First-principles data

RhAg2F6 [P42/mnm] by DFT (r2SCAN) → ρλ figure of merit along the worst transport axis 134 ×10⁻¹⁶ Ω m², transport spin polarization P_t -100 %
Ce2K2S5 [Cmce] by hybrid DFT (HSE06) → computed band gap E_g 1.5 eV
FeVO4 [I-4] by r²SCAN+U → iron electric field gradient (V_zz) -0.013 ×10²¹ V/m², EFG asymmetry parameter η at the Fe site 0.00, vanadium electric field gradient (V_zz) -0.162 ×10²¹ V/m², EFG asymmetry parameter η at the V site 0.00, absolute value of eQV_zz/h at the vanadium nucleus 0.204 MHz, maximum vanadium nuclear quadrupole resonance (NQR) frequency 0.044 MHz
K2Se3 [Cmc21] by hybrid DFT (HSE06) → computed E_g (direct) 1.62 eV, computed SOC-corrected band gap 1.49 eV
Mg4NiPtIn2 [P-6m2] by DFT (r2SCAN) → cell volume per atom 19 Å³ per atom
CaO2 [Immm] by DFT (r2SCAN) → mean Bader charge on calcium atoms 1.61 e, mean Bader charge on oxygen atoms -0.80 e
AgMg3Sc [Pnma] by DFT (r2SCAN) → minimum magnesium–silver bond distance d_min 2.75 Å, minimum scandium–silver bond distance d_min 3.04 Å
CaCo4In6 [I-42m] by DFT (r2SCAN) → formation energy -0.1 eV/atom